According to r2SCAN+rVV10, the ligand transfer O* + CCl4 → O-CCl3* + Cl*, which hands Cl to a top Ti atom (originally bonded to 5 O) on clean anatase TiO2(101) (simulation cell with a 1.55 nm² cross-section parallel to the surface) has a zero-point correction to the adsorption energy before reaction of 0.02 eV and a ΔZPE of reaction (separated reactants → product) of 0.03 eV.